We ran PBE+D3(BJ) on CuInCl4 [P2/m] and found that its mean distance from the Cl site to its 3 nearest neighbours is 2.553 Å. We ran PBE+D3(BJ) on ScNbP2Cl2 [No. 6] and found that its mean distance from the Cl site to its 3 nearest neighbours is 2.605 Å.